Simulation summary

- amorphous InGaZnO4, In atom (neighbours O at 2.05, 2.10, 2.13, 2.15 and 2.25 Å; nearest metal Ga at 3.04 Å; 4.07 Å from the defect) at an O vacancy (charge +1; the missing O was bonded to 1 In, 1 Ga and 1 Zn; nearest metals In at 1.9 Å, Zn at 2.1 Å, Ga at 2.3 Å, In at 3.0 Å and In at 3.4 Å): DFT-r2SCAN (remark: a learned potential made the glass; it may ionize in a larger cell; this form is never the stable one in HSE06) l = 0 component of the spin population in the atom's PAW augmentation sphere 0.003 electrons, p-orbital spin population in the atom's PAW sphere 0.001 electrons, d component of the site-projected spin magnetisation (PAW sphere) 0.000 electrons